Relaxed structures from a DFT study of P on S's site at the S core of the 30° Shockley partial in ZnS (F-43m)

They can include metastable forms and reference structures, such as a clean host or a free molecule. Learned potentials proposed many of the starting structures, and made any amorphous part.

The defect in the dipole's cell (PS287Zn288, charge +3), relaxed in r2SCAN:
576
Lattice="20.4859 -18.6917 0.9476 19.2474 18.6917 -1.1336 0 0 15.2456" pbc="T T T"
Zn 12.669 9.696 -0.473
Zn 25.878 9.732 -0.503
S 12.695 12.045 -0.464
S 25.864 12.047 -0.451
S 21.532 5.826 -0.364
Zn 17.084 6.574 -0.383
Zn 23.718 6.625 -0.415
S 17.085 8.909 -0.401
S 23.69 8.944 -0.426
Zn 19.289 9.704 -0.389
S 19.308 12.038 -0.363
Zn 14.914 12.806 -0.385
Zn 21.506 12.837 -0.384
Zn 21.606 3.505 -0.285
S 21.552 15.171 -0.315
Zn 17.185 15.939 -0.288
S 24.018 -0.402 -0.087
Zn 26.152 0.439 -0.112
Zn 17.6 -2.773 0.11
Zn 24.206 -2.74 0.102
S 15.4 -3.508 0.218
S 28.753 -3.434 0.212
Zn 15.453 -5.863 0.292
Zn 28.738 -5.816 0.297
S 13.283 -6.7 0.429
S 11.073 -9.727 0.504
Zn 30.996 -2.772 0.544
Zn 8.819 -5.929 0.601
S 35.45 -3.542 0.636
S 8.772 -3.612 0.702
Zn 10.961 -2.96 0.706
Zn 4.499 -2.716 0.777
S 31.187 -0.398 0.824
S 37.791 -0.411 0.77
Zn 35.619 0.383 0.817
S 4.612 -0.379 0.875
Zn 2.431 0.413 0.928
Zn 9.051 0.477 0.945
S 35.752 2.712 1.003
Zn 4.819 3.533 1.088
Zn 31.468 3.592 1.131
S 9.276 2.763 1.15
S 31.441 5.888 1.207
Zn 7.099 6.631 1.224
Zn 29.257 0.623 1.324
S 29.25 2.868 1.36
Zn 11.526 3.41 1.374
S 11.552 5.762 1.368
Zn 27.003 6.655 1.373
S 13.771 8.901 1.439
S 26.982 8.959 1.394
S 13.179 -0.514 1.454
S 18.209 5.814 1.538
S 24.83 5.842 1.488
Zn 13.759 6.558 1.466
Zn 20.416 6.601 1.539
S 20.392 8.926 1.518
Zn 15.98 9.686 1.501
Zn 22.586 9.722 1.485
S 16.005 12.026 1.521
S 22.589 12.049 1.518
Zn 18.213 12.816 1.545
Zn 24.78 12.839 1.465
P 11.047 -0.76 1.625
S 16.043 2.684 1.567
S 22.716 2.71 1.629
Zn 18.29 3.505 1.606
Zn 24.875 3.53 1.559
S 18.264 15.153 1.614
Zn 20.468 15.959 1.6
S 20.727 -0.408 1.817
S 27.318 -0.383 1.822
Zn 22.902 0.391 1.805
Zn 16.76 0.553 1.784
S 23.091 -15.945 2.033
S 18.704 -3.523 2.014
S 25.355 -3.483 2.028
Zn 14.137 -2.865 2.043
Zn 20.895 -2.742 1.98
Zn 18.711 -15.175 2.073
S 18.762 -12.842 2.149
S 25.373 -12.823 2.108
Zn 20.968 -12.055 2.107
S 20.986 -9.718 2.131
Zn 23.191 -8.943 2.12
S 23.186 -6.599 2.086
Zn 18.759 -5.864 2.105
Zn 25.391 -5.836 2.117
Zn 27.567 -2.748 2.081
Zn 14.411 -12.066 2.242
S 27.618 -9.713 2.175
Zn 16.584 -8.956 2.199
S 16.559 -6.622 2.191
S 29.851 -6.598 2.22
S 14.392 -9.752 2.298
Zn 29.832 -8.96 2.263
Zn 9.942 -9.013 2.43
Zn 12.157 -6.133 2.375
Zn 32.078 -5.875 2.385
S 9.916 -6.704 2.493
S 12.123 -3.848 2.474
S 32.118 -3.516 2.452
Zn 34.361 -2.769 2.546
Zn 7.733 -2.757 2.619
S 5.547 -3.524 2.68
S 7.819 -0.409 2.725
S 34.498 -0.422 2.714
Zn 38.887 0.392 2.688
S 1.334 -0.393 2.827
Zn 5.656 0.428 2.797
Zn 32.365 0.426 2.753
Zn 34.701 3.518 2.922
S 5.923 2.749 2.997
S 32.485 2.735 3.022
Zn 8.155 3.501 3.08
S 8.21 5.837 3.135
Zn 30.341 6.649 3.132
S 10.453 8.926 3.23
S 12.73 2.679 3.34
Zn 28.112 3.625 3.28
S 28.13 5.912 3.269
Zn 10.435 6.571 3.262
Zn 12.666 9.689 3.338
Zn 25.88 9.733 3.31
S 12.693 12.039 3.347
S 14.892 5.797 3.388
S 21.53 5.821 3.447
Zn 17.099 6.587 3.446
Zn 23.716 6.622 3.397
S 17.088 8.917 3.412
S 23.691 8.942 3.385
Zn 19.291 9.706 3.426
S 19.305 12.039 3.449
S 25.869 12.05 3.357
Zn 14.912 12.803 3.428
Zn 21.502 12.836 3.432
S 19.407 2.7 3.526
S 25.995 2.741 3.47
Zn 14.946 3.477 3.493
Zn 21.599 3.5 3.523
S 21.54 15.168 3.5
Zn 17.185 15.938 3.529
S 17.415 -0.419 3.723
S 24.015 -0.403 3.727
Zn 19.631 0.379 3.716
Zn 26.15 0.437 3.701
S 10.957 -0.721 3.792
Zn 12.999 0.454 3.809
Zn 21.991 -15.163 3.941
S 22.007 -3.505 3.899
Zn 17.56 -2.779 3.891
Zn 24.205 -2.741 3.918
S 19.785 -15.965 3.973
S 22.061 -12.828 4.009
Zn 24.268 -12.046 4.013
S 24.301 -9.704 4.028
Zn 19.882 -8.952 4.041
S 19.864 -6.614 4.016
S 26.525 -6.58 4.033
Zn 22.065 -5.847 3.988
S 15.357 -3.494 3.96
S 28.753 -3.435 4.024
S 15.477 -12.852 4.144
Zn 17.68 -12.058 4.065
S 17.679 -9.726 4.101
Zn 26.51 -8.935 4.072
Zn 15.434 -5.846 4.088
Zn 28.738 -5.817 4.108
Zn 13.297 -9.034 4.235
S 11.073 -9.737 4.324
S 13.287 -6.726 4.29
Zn 8.821 -5.909 4.413
S 35.449 -3.545 4.449
Zn 11.026 -3.032 4.352
Zn 30.996 -2.772 4.355
S 8.8 -3.584 4.5
Zn 4.484 -2.718 4.6
S 31.188 -0.398 4.636
S 37.793 -0.413 4.592
Zn 35.62 0.381 4.634
S 4.585 -0.382 4.693
Zn 2.412 0.414 4.746
Zn 8.914 0.355 4.659
S 35.752 2.71 4.818
Zn 4.809 3.535 4.901
Zn 31.47 3.597 4.946
S 9.316 2.652 4.958
S 31.444 5.893 5.026
Zn 7.1 6.628 5.034
Zn 29.26 0.627 5.137
S 29.252 2.872 5.174
Zn 11.552 3.418 5.233
S 11.549 5.769 5.184
Zn 27.011 6.676 5.184
S 27.001 8.984 5.204
S 24.839 5.853 5.299
Zn 13.76 6.564 5.288
S 13.772 8.907 5.252
S 20.402 8.936 5.33
Zn 15.981 9.69 5.316
Zn 22.596 9.73 5.298
S 16.008 12.03 5.335
S 22.6 12.057 5.328
Zn 24.792 12.851 5.276
S 16.107 2.715 5.393
S 22.716 2.715 5.438
Zn 18.309 3.499 5.433
Zn 24.875 3.538 5.369
S 18.23 5.822 5.352
Zn 20.427 6.61 5.354
Zn 18.216 12.819 5.361
S 18.269 15.156 5.43
Zn 20.476 15.962 5.421
S 14.155 -0.422 5.591
S 20.715 -0.406 5.628
S 27.321 -0.381 5.632
Zn 16.313 0.408 5.624
Zn 22.891 0.394 5.614
S 23.082 -15.945 5.842
S 18.67 -3.505 5.814
S 25.357 -3.482 5.84
Zn 20.869 -2.741 5.787
Zn 18.71 -15.176 5.888
S 25.37 -12.821 5.917
Zn 20.968 -12.056 5.921
S 20.988 -9.719 5.943
Zn 23.191 -8.943 5.933
S 23.188 -6.599 5.899
Zn 18.746 -5.845 5.917
Zn 25.391 -5.835 5.928
Zn 14.271 -2.766 5.895
Zn 27.568 -2.746 5.892
S 18.764 -12.844 5.961
S 27.618 -9.716 5.983
Zn 16.582 -8.94 6.011
S 16.546 -6.605 5.995
S 29.851 -6.601 6.029
Zn 14.411 -12.056 6.069
S 14.393 -9.742 6.143
Zn 29.833 -8.964 6.07
Zn 9.96 -8.96 6.239
Zn 12.162 -5.936 6.182
Zn 32.078 -5.876 6.196
S 12.151 -3.624 6.23
S 9.947 -6.645 6.3
S 32.118 -3.517 6.264
Zn 34.36 -2.769 6.358
Zn 7.762 -2.723 6.435
S 5.57 -3.515 6.484
S 7.818 -0.396 6.54
S 34.498 -0.423 6.528
Zn 38.9 0.391 6.509
Zn 5.673 0.423 6.601
Zn 32.366 0.428 6.566
S 1.35 -0.391 6.661
Zn 34.703 3.518 6.736
S 32.487 2.737 6.835
S 5.926 2.751 6.795
Zn 8.17 3.474 6.855
S 8.214 5.824 6.931
Zn 30.345 6.68 6.943
S 10.452 8.933 7.04
Zn 28.115 3.642 7.09
S 28.137 5.931 7.08
Zn 10.432 6.578 7.075
Zn 25.895 9.758 7.12
S 12.759 2.685 7.152
S 14.904 5.816 7.202
Zn 23.728 6.638 7.209
S 17.099 8.927 7.223
S 23.708 8.958 7.197
Zn 12.666 9.694 7.151
Zn 19.301 9.716 7.237
S 12.694 12.043 7.159
S 25.894 12.076 7.166
Zn 14.914 12.806 7.24
Zn 21.518 12.846 7.244
S 19.428 2.715 7.347
S 26 2.751 7.279
Zn 14.955 3.488 7.28
Zn 21.611 3.511 7.34
S 21.545 5.834 7.26
Zn 17.11 6.596 7.253
S 19.319 12.049 7.261
S 21.57 15.179 7.314
Zn 17.188 15.939 7.342
S 10.944 -0.544 7.512
S 17.414 -0.4 7.523
S 24.021 -0.399 7.529
Zn 12.988 0.373 7.507
Zn 19.597 0.391 7.517
Zn 26.154 0.446 7.508
S 22.002 -3.502 7.701
Zn 17.561 -2.733 7.721
Zn 24.199 -2.737 7.725
S 19.788 -15.965 7.786
Zn 21.995 -15.165 7.756
S 22.063 -12.829 7.822
Zn 24.27 -12.047 7.825
S 24.303 -9.704 7.84
S 19.863 -6.61 7.818
S 26.525 -6.579 7.843
Zn 22.063 -5.842 7.797
S 15.377 -3.506 7.819
S 28.753 -3.433 7.834
Zn 17.683 -12.056 7.875
S 17.684 -9.725 7.906
Zn 19.885 -8.948 7.85
Zn 26.511 -8.933 7.879
Zn 15.438 -5.84 7.91
Zn 28.738 -5.815 7.916
S 15.482 -12.851 7.96
Zn 13.279 -8.942 8.049
S 11.074 -9.701 8.136
S 13.251 -6.618 8.109
Zn 11.015 -2.72 8.12
Zn 8.844 -5.856 8.218
Zn 30.995 -2.771 8.166
S 8.844 -3.541 8.304
S 35.451 -3.542 8.262
Zn 4.522 -2.709 8.411
S 31.185 -0.396 8.446
S 37.798 -0.412 8.407
Zn 9.096 0.395 8.439
Zn 35.624 0.38 8.446
S 4.65 -0.373 8.537
Zn 2.462 0.41 8.573
S 35.758 2.709 8.628
Zn 4.823 3.53 8.705
S 9.309 2.716 8.77
Zn 31.471 3.606 8.755
S 31.444 5.904 8.832
Zn 7.103 6.63 8.825
Zn 29.259 0.634 8.946
S 29.253 2.879 8.983
Zn 11.553 3.427 8.997
S 11.555 5.786 8.993
Zn 27.02 6.698 8.996
S 27.012 9.007 9.017
S 24.85 5.867 9.112
Zn 13.763 6.574 9.094
S 13.776 8.918 9.064
S 20.413 8.945 9.14
Zn 15.986 9.696 9.125
Zn 22.608 9.744 9.108
S 16.014 12.036 9.146
S 22.623 12.073 9.14
Zn 24.817 12.874 9.085
S 16.108 2.709 9.196
Zn 18.304 3.499 9.241
Zn 24.887 3.551 9.181
S 18.236 5.826 9.162
Zn 20.432 6.617 9.163
Zn 18.222 12.824 9.17
S 18.279 15.161 9.24
Zn 20.487 15.965 9.228
S 22.731 2.724 9.252
S 14.121 -0.412 9.424
S 20.739 -0.401 9.415
S 27.321 -0.377 9.442
Zn 16.298 0.386 9.422
Zn 22.906 0.402 9.417
S 18.685 -3.509 9.624
S 25.355 -3.479 9.648
Zn 20.876 -2.734 9.596
S 23.095 -15.945 9.653
Zn 18.715 -15.175 9.701
S 25.374 -12.823 9.727
Zn 20.972 -12.054 9.733
Zn 23.193 -8.941 9.744
S 23.187 -6.597 9.708
Zn 18.751 -5.844 9.723
Zn 25.391 -5.832 9.738
Zn 14.258 -2.734 9.728
Zn 27.567 -2.744 9.701
S 18.767 -12.843 9.772
S 20.989 -9.716 9.753
S 27.619 -9.713 9.788
Zn 16.588 -8.949 9.818
S 16.558 -6.621 9.801
S 29.851 -6.592 9.839
Zn 14.408 -12.034 9.87
S 14.387 -9.716 9.934
Zn 29.831 -8.953 9.877
Zn 32.079 -5.872 10.007
Zn 12.13 -5.786 10.009
Zn 9.968 -8.92 10.052
S 9.951 -6.601 10.117
S 32.118 -3.514 10.074
S 12.073 -3.446 10.073
Zn 34.36 -2.767 10.169
Zn 7.825 -2.702 10.236
S 5.621 -3.487 10.3
S 34.495 -0.421 10.337
Zn 38.913 0.393 10.319
S 8.021 -0.366 10.38
Zn 5.811 0.415 10.426
Zn 32.364 0.429 10.374
S 1.366 -0.389 10.471
Zn 34.703 3.52 10.541
S 32.487 2.739 10.641
S 5.941 2.752 10.605
Zn 8.159 3.523 10.644
S 8.21 5.862 10.739
Zn 30.347 6.684 10.75
S 10.453 8.954 10.849
S 12.725 2.673 10.949
Zn 28.117 3.645 10.9
S 28.139 5.934 10.89
Zn 10.429 6.606 10.866
Zn 25.903 9.775 10.933
S 14.898 5.807 11.01
Zn 23.733 6.647 11.019
S 17.098 8.926 11.032
S 23.716 8.969 11.009
Zn 12.671 9.7 10.961
Zn 19.301 9.717 11.044
S 12.697 12.049 10.971
S 25.91 12.097 10.983
Zn 21.522 12.849 11.05
S 26.002 2.753 11.092
Zn 14.934 3.474 11.056
Zn 21.618 3.519 11.148
S 21.55 5.842 11.071
Zn 17.105 6.592 11.055
S 19.322 12.051 11.071
Zn 14.916 12.809 11.05
S 21.58 15.183 11.121
Zn 17.189 15.941 11.149
S 19.437 2.719 11.157
S 17.481 -0.407 11.298
S 24.023 -0.396 11.342
Zn 13.008 0.358 11.288
Zn 19.645 0.397 11.299
Zn 26.155 0.447 11.32
S 22.005 -3.5 11.513
Zn 17.566 -2.739 11.521
Zn 24.203 -2.735 11.536
S 19.796 -15.964 11.598
Zn 22.005 -15.167 11.566
S 22.068 -12.831 11.633
Zn 24.276 -12.048 11.635
S 19.864 -6.609 11.63
Zn 22.064 -5.841 11.607
S 15.389 -3.54 11.619
S 28.752 -3.432 11.645
Zn 17.685 -12.056 11.685
S 17.685 -9.725 11.718
S 24.305 -9.705 11.651
Zn 19.886 -8.947 11.66
Zn 26.514 -8.933 11.687
S 26.526 -6.578 11.653
Zn 15.448 -5.864 11.709
Zn 28.738 -5.814 11.729
S 15.483 -12.85 11.756
Zn 13.275 -8.926 11.839
S 11.076 -9.698 11.941
S 13.243 -6.599 11.887
Zn 8.86 -5.822 12.039
Zn 30.995 -2.77 11.976
S 8.885 -3.491 12.141
S 35.452 -3.54 12.072
Zn 11.068 -2.691 12.09
Zn 4.532 -2.701 12.214
S 37.793 -0.411 12.209
S 4.698 -0.366 12.333
S 31.185 -0.396 12.256
Zn 9.054 0.441 12.339
Zn 35.621 0.383 12.253
Zn 2.495 0.408 12.374
S 35.756 2.712 12.436
Zn 4.832 3.526 12.516
S 11.195 -0.392 12.578
S 9.268 2.764 12.572
Zn 31.47 3.6 12.563
S 31.444 5.897 12.637
Zn 7.102 6.641 12.642
Zn 29.257 0.63 12.756
S 29.252 2.875 12.792
Zn 11.504 3.484 12.756
S 11.543 5.82 12.791
Zn 27.016 6.686 12.807
S 27.007 8.995 12.828
S 24.844 5.86 12.923
Zn 13.763 6.571 12.899
S 13.777 8.914 12.875
Zn 15.986 9.693 12.934
Zn 22.6 9.74 12.917
Zn 24.805 12.868 12.896
S 16.112 2.717 12.991
Zn 18.312 3.51 13.041
Zn 24.882 3.546 12.993
S 18.231 5.829 12.972
Zn 20.429 6.618 12.972
S 20.406 8.943 12.951
S 16.012 12.033 12.956
S 22.611 12.068 12.95
Zn 18.22 12.821 12.978
S 18.274 15.158 13.047
Zn 20.481 15.963 13.031
S 14.362 -0.484 13.121
S 22.725 2.72 13.065
S 20.739 -0.404 13.23
Zn 16.443 0.426 13.186
Zn 22.909 0.399 13.232
S 27.32 -0.379 13.254
S 18.684 -3.509 13.438
Zn 20.881 -2.739 13.408
S 23.104 -15.947 13.466
Zn 18.715 -15.176 13.509
S 25.378 -12.826 13.54
Zn 20.972 -12.055 13.542
S 23.188 -6.598 13.519
Zn 18.753 -5.848 13.533
Zn 25.392 -5.835 13.549
S 25.357 -3.482 13.46
Zn 14.298 -2.778 13.538
Zn 27.568 -2.746 13.514
S 18.767 -12.843 13.583
S 20.99 -9.718 13.564
S 27.619 -9.705 13.603
Zn 16.589 -8.948 13.63
Zn 23.194 -8.942 13.554
S 16.555 -6.615 13.62
Zn 14.411 -12.05 13.668
S 14.393 -9.734 13.712
Zn 29.833 -8.954 13.694
S 29.851 -6.593 13.653
Zn 12.151 -5.866 13.829
Zn 32.078 -5.871 13.819
Zn 9.966 -8.945 13.861
S 9.953 -6.627 13.926
S 32.118 -3.513 13.885
S 12.129 -3.54 13.973
Zn 34.36 -2.767 13.979
S 5.601 -3.493 14.112
Zn 7.798 -2.704 14.055
S 34.495 -0.421 14.146
Zn 38.904 0.393 14.119
Zn 32.362 0.427 14.185
S 1.356 -0.39 14.255
S 7.991 -0.367 14.266
Zn 5.783 0.415 14.269
Zn 12.708 0.396 14.391
S 5.934 2.752 14.43
Zn 34.701 3.518 14.351
S 32.485 2.736 14.452
Zn 8.144 3.539 14.466
S 8.208 5.868 14.561
Zn 30.343 6.657 14.56
S 12.645 2.672 14.7
Zn 28.114 3.63 14.711
S 28.132 5.918 14.7
Zn 10.434 6.59 14.695
S 10.454 8.942 14.667
Zn 14.893 3.427 14.83
S 14.878 5.766 14.82
S 25.997 2.744 14.903
S 19.416 2.705 14.97
S 17.471 -0.428 15.132
Zn 19.668 0.384 15.123
S 22.007 -3.503 15.326
S 19.794 -15.964 15.407
Zn 22.003 -15.167 15.373
S 22.066 -12.83 15.443
Zn 24.274 -12.049 15.444
S 19.865 -6.614 15.44
Zn 22.065 -5.845 15.419
Zn 17.681 -12.059 15.495
S 17.681 -9.727 15.53
S 24.304 -9.706 15.463
Zn 19.884 -8.952 15.47
Zn 26.512 -8.935 15.505
S 26.525 -6.58 15.467
S 15.478 -12.851 15.565
Zn 13.294 -9.014 15.635
